Computed values

According to LAK on r2SCAN geometries, N-doped Si (Fd-3m, 3.9×10²⁰ cm⁻³, 0.781 at.% substitutional N) (neutral impurities periodically arranged on sites of 3m symmetry, undoped crystal's r2SCAN cell dimensions, no spin-orbit interaction) (remark: not checked against measurements; another form is close in energy, and other methods may prefer it) has a majority-spin VB edge shift (doped − undoped), lowest split level of -0.031 eV, a spectral weight of the lowest majority-spin VBM-derived level of 63 %, a ΔE on doping, 2nd-lowest split VBM level (majority spin) of 0.064 eV and a spectral weight of the 2nd-lowest sublevel of the split VB edge for majority spin of 29 %.

According to DFT (r2SCAN), N on O's site in a stack of orthorhombic Hf0.5Zr0.5O2 between W(001) electrodes with 6.0 more O per nm² (interface 1, first electrode layer from the oxide, 1 tungsten and 2 zirconium neighbours, N = 7.5×10¹³ cm⁻²) (remark: one site in one model; the defect moves or rebonds away from this site; includes another atom's leaving its site) has a d$_{min}$ of the N atom (bond to W) of 1.93 Å and a Bader charge on N of -1.49 e.